Calculated properties

Compound & Case & Functional & Remark & Incorporation energy of ½F$_2$ into the O vacancy (initial charge 0, final charge +1, Fermi energy at the CBM, negative if exothermic) [eV] & Incorporation energy of ½F$_2$ into the O vacancy (initial charge +2, final charge +1, Fermi energy at the CBM, negative if exothermic) [eV] \\
\hline
one F atom replacing one O atom in a-InGaZnO$_4$ cooled at a rate of 270 K ps⁻¹ & O site, d(O–Ga) = 1.90, 2.04 Å and d(O–In) = 2.12, 2.30 Å in the pristine structure & r2SCAN & a learned potential made the glass; not checked against measurements; one site in one model & -5.02 & -3.62 \\